First-principles data

initially bare TiN(100), then modified (added Cl: 2.8 per nm²), recoil ejection of TiCl from the surface, kick along the outward normal to the group TiCl as a whole, which has 5 Ti-N bonds to the surface and whose Ti lies 2.31 Å below the highest atom, 0.71 nm² cell at 0 K, one trajectory after a recoil of 8.573 eV by r²SCAN molecular dynamics => mag. moment on the TiCl (atomic spheres, 162.96 fs) 2.04 μ_B
tungsten at the coincidence-lattice interface between the (111) face of Rh and the (0001) face of Ti, 1 solute per 1.00 nm², 16:13 surface unit cell match, twist angle 13.9°, Ti strain 1.6% and 1.6% by r2SCAN (remark: this method missed its lab check; an idealized interface, with no sites tried inside the Ti; the conductor would break within itself first) => effect of solute on work of separation, per solute atom, Rice-Wang (positive = cohesion-enhancing, negative = embrittling), Rh-side fracture surface carrying the solute -0.59 eV, segregation-induced change in ideal work of fracture per unit area, solute ending up on the Rh fracture surface -0.09 J/m^2
gallium nitride, Cd<sub>Ga</sub>–Mn<sub>Ga</sub> pair, ground-state configuration in each charge state by r2SCAN (remark: not checked against measurements) => relaxation volume in charge state -1 with the Fermi level at the valence band maximum 9.5 Å³, ΔV<sub>rel</sub> (q = -1, E<sub>F</sub> = E<sub>C</sub>) 3.8 Å³, dE_f/dε_∥ ((001) biaxial strain, tension positive, charge state -1, E<sub>F</sub> = E<sub>VBM</sub>) -176 meV/%, strain derivative of the defect formation energy for uniaxial stress along [100] (tensile strain positive), charge state -1, E<sub>F</sub> at the VBM, minimum over defect orientations -77 meV/%, max. dE_f/dε over orientations (uniaxial stress ∥ [100], tensile ε > 0, q = -1, E<sub>F</sub> = E<sub>VBM</sub>) -51 meV/%
reactant complex (RC) for the abstraction WOF<sub>4</sub>(g) + GeH<sub>3</sub>(g) → WOF<sub>3</sub>(g) + GeH<sub>3</sub>F(g), 2S+1 = 2 by PBE0-D3(BJ)//ωB97X-D3(BJ) (remark: not checked against measurements; strong spin-orbit coupling is left out) => relative enthalpy at 298 K (vs. separated reactants) -21.5 kJ mol⁻¹
β-Si3N4(0001) with 6.0 OH and 6.0 NH per nm², gain peak (mostly the antisymmetric C-H stretch of CH3 bonded to N) in the infrared difference spectrum (after less before, reacting groups only, field normal to the surface, 20 cm-1 line width) of the step O-H* + Hf(NMe2)4 → O-Hf(NMe2)3* + HNMe2, 1.5 nm² cell by r²SCAN+rVV10 (remark: such values missed their lab check in r2SCAN+rVV10; the product may have lower forms) => band position (harmonic approximation) 2997 cm⁻¹
RhCl(PF3)2* → RhCl(PF3)* + PF3* on Rh(211) precovered with 5.6 Cl atoms/nm², surface cell area 1.78 nm² by rev-vdW-DF2 => d<sub>TS</sub>(Rh-P), breaking bond 3.22 Å, absolute value of the transition-state imaginary frequency, frozen slab 27 cm⁻¹, q<sub>ads</sub>(TS), net Bader charge -0.13 e, ΔZPE‡ (forward) 0.00 eV
pre-reaction complex of the gas-phase ligand exchange IrH<sub>3</sub>F<sub>3</sub> + AlH<sub>3</sub> → IrH<sub>4</sub>F<sub>2</sub> + AlH<sub>2</sub>F, on the quartet potential energy surface by PBE0-D3(BJ)//ωB97X-D3(BJ) (remark: not checked against measurements; a species has a lower, rearranged form; strong spin-orbit coupling is left out; a species is a high-lying quartet, not what would really form) => relative enthalpy at 298 K (vs. separated reactants) -269.0 kJ mol⁻¹
HfO2 (Pca21), La on Hf's site next to Ta on Hf's site, charge -1, spin 1/2, about C1 symmetry, nucleus: O with 1 Ta at 2.13 Å and 3 Hf at 2.14 to 2.23 Å, 2.13 Å from the atom with the most spin by DD-PBE0 on HSE06 geometries (remark: the electron may be partly the host's own) => isotropic hyperfine interaction with the oxygen-17 nucleus -1.27 MHz, ¹⁷O dipolar hyperfine coupling T (A∥ = a<sub>iso</sub> + 2T) -3.81 MHz, e²qQ/h for ¹⁷O -1.41 MHz, net unpaired spin inside the atomic Voronoi polyhedron 0.035 electrons